Simulation summary

tetragonal Al5SbTe2 (space group I-42m, No. 121) was studied in r2SCAN+rVV10, where its density equals 3.61 g/cm³, its energy above competing phases equals 193 meV/atom and its cohesive energy equals 3.40 eV/atom. Within r2SCAN+U+rVV10, tetragonal CuGaCl4 (space group P-42c, No. 112) is found to have a density of 3.20 g/cm³ and an energy above competing phases of -48 meV/atom. tetragonal CaRe4B4 (space group P4_2/n, No. 86) was studied in r2SCAN, where its density equals 11.95 g/cm³, its energy above competing phases equals -15 meV/atom, its cohesive energy equals 6.68 eV/atom and its states at Fermi level equals 0.43 per eV per atom. Within PBEsol, Sc3Ni2Si7 (space group Cmmm) is found to have a density of 4.22 g/cm³, an energy above competing phases of 55 meV/atom and a states at Fermi level of 0.30 per eV per atom. Within r2SCAN, tetragonal thallium(I) metaphosphate (space group P-42_1c, No. 114) is found to have a density of 5.12 g/cm³, an energy above competing phases of 21 meV/atom and a cohesive energy of 4.76 eV/atom. Within r2SCAN, rhombohedral Pd3AuSb6Te2 (space group R-3, No. 148) is found to have a density of 8.65 g/cm³, an energy above competing phases of 46 meV/atom, a cohesive energy of 3.21 eV/atom and a states at Fermi level of 0.46 per eV per atom. Within r2SCAN+U, Cu2Pd3O8 (space group Cmmm) is found to have a density of 6.74 g/cm³, an energy above competing phases of 49 meV/atom and a states at Fermi level of 0.19 per eV per atom. Within r2SCAN, ZrH2S (space group R3m) (no spin) is found to have a density of 4.59 g/cm³ and a cohesive energy of 4.35 eV/atom.